compound & system & method & remark & result \\
\hline
amorphous InGaZnO₄ with 6.9 × 10¹⁴ OH groups/cm² & reaction O-H* + SnBr4 → O-SnBr3* + HBr (first ligand exchange), computational cell spanning 1.16 nm^2 & r2SCAN+rVV10 & one patch of a glass that a learned potential made; other bonds change too & newly formed Sn–O bond distance in the final state 2.08 Å \\
hydroxylated rutile SnO2(110), with 4.7 terminal OH and 4.7 bridging OH per nm² & reaction O-H* + Sn(NEtMe)4 → O-Sn(NEtMe)3* + HNEtMe (first ligand exchange), 1.29 nm² cell & r2SCAN+rVV10 & other bonds change too; sensitive to the slab's thickness & new Sn-O bond length in the product 2.04 Å \\